Calculations on a Sn monovacancy (V_Sn) in rutile tin(IV) oxide (space group P4_2/mnm, no. 136) (charge -2, spin 1, about Ci symmetry, nucleus: Sn with 6 O at 1.96 to 2.10 Å, 3.83 Å from the atom with the most spin, mean of 2 alike) with HSE06 (remark: this charge is never the stable one; the isotropic part lacks core polarization) yield a principal ¹¹⁹Sn hyperfine value (smallest in size) of 7.06 MHz, a principal ¹¹⁹Sn hyperfine value (middle in size) of 7.66 MHz and a principal ¹¹⁹Sn hyperfine value (largest in size) of 7.93 MHz.